Within RPBE//rev-vdW-DF2, the reaction CH3CH2OH* → CH2CH2OH* + H* on Ru(0001) precovered with 1.9 (Cp) per nm² (1.59 nm² cell) (remark: the clean surface's cell may differ in width) is found to have an energy of the transition state less that on the clean surface, both relative to the gas of 0.51 eV.